Computed values

1. Ba3Te4O11 (space group #2), (11-1) slab: r2SCAN+rVV10 surface energy 0.51 J/m^2
2. ScMnGe (space group #189), (20-21) slab: r²SCAN surface energy 1.49 J/m^2
3. SrYIn (space group #194), (11-24) slab: r²SCAN surface energy 0.73 J/m^2
4. Sc4TiN5 (space group #139), (112) slab: r²SCAN surface energy 1.65 J/m^2